Computed values

The etch step (*O)2SiF2 + HF(g) + NH3(g) → (*O)SiF3 + *OH + NH3(g) (HF breaking the Si-O back bond, with NH3 as the proton's relay; once the site has reacted with 1 HF) on non-crystalline SiO2 with free OH at an areal density of 1.4 nm⁻² (at the silicon atom that originally has 1.58 and 1.58 Å Si-F bonds and 1.59 and 1.61 Å Si-O bonds, losing the 1.59 Å bond, 1.45 nm² per cell) was studied in transition-state theory on RPBE//r²SCAN+rVV10 (remark: r2SCAN+rVV10 missed its lab check on barriers; a barrierless path may exist; one patch of a glass that a learned potential made; one site of one small amorphous model; other bonds change too; the saddle may be that of another motion; the surface is metastable, as it has a lower form; this method's largest rise lies between other states), where its log₁₀ k, k in s⁻¹, for crossing the barrier from an intermediate at 25 °C equals 8.3 and its log₁₀ k, k in s⁻¹, for crossing the barrier from an intermediate at 250 °C equals 10.9.